{"compound": "cubic yttrium oxide", "system": "substitutional N impurity at the O site paired with an O vacancy, charge state +1, C1 symmetry", "method": "HSE06 at r²SCAN's lattice", "d_min(N–Y) at the defect [angstrom]": 2.167}